DFT results

## zinc-blende gallium(III) antimonide
PBEsol results
calculated Vickers hardness (empirical relation): 4.682 GPa
longitudinal sound velocity vl (polycrystalline): 4.077 km/s
shear sound speed (polycrystalline): 2.357 km/s
Debye temperature (elastic): 255.1 K
experiment: Knoop hardness = 4.4 GPa, longitudinal speed of sound = 4.3 km/s, transverse speed of sound = 2.52 km/s, Debye temperature = 265 K (bulk value)